[DFT (r2SCAN)] FeIr2Al4 (space group R-3m): maximum ρλ over the transport axes = 55.9 ×10⁻¹⁶ Ω m², charge-current spin polarization Pj = 20 %
[DFT (r2SCAN)] Ca2PdSi3 (space group Fmmm): maximum ρλ over the transport axes = 48.5 ×10⁻¹⁶ Ω m²
[DFT (r2SCAN)] Cu2IrO5 (space group C2/c): maximum ρλ over the transport axes = 78.7 ×10⁻¹⁶ Ω m²
[DFT (r2SCAN)] LaNi4Ga6 (space group P-6m2): maximum ρλ over the transport axes = 18.6 ×10⁻¹⁶ Ω m²
[DFT (r2SCAN)] plattnerite (PbO2): maximum ρλ over the transport axes = 349 ×10⁻¹⁶ Ω m²
[r2SCAN+rVV10] Ag3SnTe2 (space group C2/m): maximum ρλ over the transport axes = 189 ×10⁻¹⁶ Ω m²
[DFT (r2SCAN)] La2NiIr3As4 (space group P-4m2): maximum ρλ over the transport axes = 58.0 ×10⁻¹⁶ Ω m²
[DFT (r2SCAN)] Hf2Pt9Ga (space group P4/mmm): maximum ρλ over the transport axes = 32.5 ×10⁻¹⁶ Ω m²
[DFT (r2SCAN)] Zr4ReZn3 (space group P4/mmm): maximum ρλ over the transport axes = 56.5 ×10⁻¹⁶ Ω m²
[DFT (r2SCAN)] CrMnNi4Sn2 (space group R-3m): maximum ρλ over the transport axes = 14.7 ×10⁻¹⁶ Ω m², charge-current spin polarization Pj = 41 %
[DFT (r2SCAN)] Zr2Pd4Al3 (space group C2/m): maximum ρλ over the transport axes = 22.8 ×10⁻¹⁶ Ω m²
[DFT (r2SCAN)] Y2Cu2Ga (space group Immm): maximum ρλ over the transport axes = 21.7 ×10⁻¹⁶ Ω m², charge-current spin polarization Pj = -4 %
[DFT (r2SCAN)] IrZnGa4 (space group I4/mcm): maximum ρλ over the transport axes = 14.7 ×10⁻¹⁶ Ω m²
[DFT (r2SCAN)] La2MgNi9 (space group R3m): maximum ρλ over the transport axes = 24.6 ×10⁻¹⁶ Ω m², charge-current spin polarization Pj = -23 %
[DFT (r2SCAN)] ordered Ba0.5Sr0.5Ir (space group Amm2): maximum ρλ over the transport axes = 48.1 ×10⁻¹⁶ Ω m²
[DFT (r2SCAN)] KSrReH9 (space group Pnma): maximum ρλ over the transport axes = 224 ×10⁻¹⁶ Ω m²